Calculations on Al2BAs3 in Imm2, No. 44 with HISS+SOC yield a calculated band gap of 1.68 eV. With DFT (PBEsol), we obtain for MgGa2Al2 in I4/mmm, No. 139 an electronic DOS in a window of about ±0.2 eV centered on the Fermi energy of 0.306 states/eV per atom. Calculations on the SrAgZn2In (010) surface in Imm2, No. 44 (film 8.7 angstroms in thickness) with DFT (PBEsol) yield an electronic DOS in a window of about ±0.2 eV centered on the Fermi energy of 0.562 states/eV per atom. Calculations on the TiSi3C4 (010) surface in Cm, No. 8 (film 7.8 angstroms in thickness) with hybrid DFT (HSE06) yield a calculated band gap of 1.87 eV. Calculations on Sr4TiRuO8 in Cmmm, No. 65 with hybrid DFT (HSE06) (remark: doubtful: it includes the strain energy of another functional's geometry) yield an enthalpy of formation of -2.73 eV atom⁻¹. With DFT (PBEsol), we obtain for SrMg5In2 in Immm, No. 71 (remark: doubtful: it relaxed to a cell whose proportions differ from the given one's by over 8%; without LO-TO splitting) a highest phonon wavenumber at q = 0 (without LO–TO splitting) of 265 cm-1. With hybrid DFT (HSE06), we obtain for a C_B center (next to 2 B) in W3RhB3 in Cmcm, No. 63 (1-in-18 replacement) a substitution energy of 2.56 eV. With DFT (r2SCAN), we obtain for a (001)-cut slab of RbNaMgO2 (ca. 9 Å thick, in the ordered crystal's own setting) a conduction band minimum below the vacuum level of 1.42 eV.